Calculated properties

Ti2ZrHfN4 (space group Fmmm); LAK; density of states within about 0.4 eV of the Fermi level: 0.409 states/eV per atom
eta carbide (Fe2C); SevenNet-l3i5 (machine-learned potential); volume: 10 Å³/atom
MoZr2N3 (space group P-3m1); DFT-r2SCAN (remark: doubtful: it includes the strain energy of another functional's geometry); energy of formation: -1.4 eV/atom
FeCdSr2O4 (space group I4/mmm), -0.8% biaxial strain in the (100) plane; PET-OMat-S (machine-learned potential); energy relative to the unstrained cell: 1.241 meV/atom; mean in-plane stress, positive in tension: -1.653 GPa
NiFeS2 (space group Fd-3m); PET-OMat-S (machine-learned potential); volume: 14 Å³/atom
HfTi3Se5O3 (space group Pmm2); DFT-PBEsol; lattice constant a: 3.264 Å; lattice constant b: 8.800 Å; lattice constant c: 7.804 Å; density: 5.668 g/cm³; mean distance to the nearest neighbour: 2.153 Å; shortest distance from Hf to its first shell of neighbours: 2.027 Å
LiAsSe2 (space group C2/m); PET-OMAD-S (machine-learned potential); shear modulus (Hill average): 16.60 GPa; Young's modulus (Hill average): 41.62 GPa; energy relative to the Cc structure: 4.58 meV/atom; Poisson's ratio (Hill average): 0.254; longitudinal speed of sound in a polycrystal: 3.235 km/s; transverse speed of sound in a polycrystal: 1.858 km/s
HfSnSe10, sheet; DFT (LDA); mean distance to the nearest neighbour: 2.520 Å; height between the outermost atoms: 5.361 Å; lattice constant a: 3.559 Å; lattice constant b: 12.55 Å; mean distance from the Sn site to its 8 nearest neighbours: 2.850 Å
MoSe2 (molybdenum(IV) selenide), sheet, on the lattice of MoS2; r²SCAN+rVV10+SOC; ionization energy: 5.3 eV
Ga2InP3 (space group P3m1), at 1.5 GPa; DFT-PBEsol; calculated smallest direct gap: 1.043 eV
TaB2 (space group P63/mmc); MACE-MPA-0 (machine-learned potential); lowest optical phonon at the zone centre (negative if imaginary): 80.18 cm⁻¹
SiGe (space group P-3m1), -4.5% uniaxial strain along [0001]; DFT-PBEsol; lowest optical phonon at the zone centre (negative if imaginary): 53.51 cm⁻¹